According to PBEsol+D3(BJ), HgZn4S3Te2(11-20) surface [R3m] (6.1 Å film) has an IP of 5.50 eV.
At the PBEsol level, Re_Zr in ZrO2 [Pca21] (1 in 8) shows an energy of substitution of 7.91 eV.